Calculated properties

At the r2SCAN+rVV10 level, interstitial Mn in rhombohedral Sb2Te3 in R-3m shows a shortest Mn–Te bond length, q = +2 of 2.85 Å.